DFT results

Task: estimate the PBEsol result for Tb-doped tetragonal (P42/nmc) ZrO2 with Tb on 12.5% of cation sites and compensating vacancies on 3.12% of O sites (fully relaxed, single Zr28Tb4O62 SQS) (remark: the same calculation in r2SCAN+rVV10 missed its lab check; a more distorted form of the stress-free polar phase is lower).
Answer: E − E_Pca2_1 -49.5 meV per formula unit

Task: estimate the r2SCAN+rVV10 result for La,Gd-codoped t-Hf0.5Zr0.5O2 (P42/nmc) with 6.25% La and 6.25% Gd on the cation sublattice and 3.12% of O sites vacant for charge compensation (fully relaxed, single Hf14Zr14La2Gd2O62 SQS) (remark: this method missed its lab check).
Answer: E − E_Pca2_1 -18.4 meV per formula unit

Q: What does LDA give for monoclinic (P21/c) Hf0.5Zr0.5O2 with Mg on 3.12% of the cation sites and Ta on 6.25% of the cation sites (stress-free, one quasi-random Zr15Hf14Ta2MgO64 cell) (remark: not checked against measurements)?
A: The E − E_Pca2_1 is -43.1 meV per formula unit.

Task: estimate the PBEsol result for aluminum- and hydrogen-doped tetragonal ZrO2 (space group P42/nmc) with Al on 6.25% of the cation sites and H on 3.12% of the anion sites (fully relaxed, single Zr30Al2O62H2 SQS) (remark: the same calculation in r2SCAN+rVV10 missed its lab check).
Answer: E − E_Pca2_1 0.5 meV per formula unit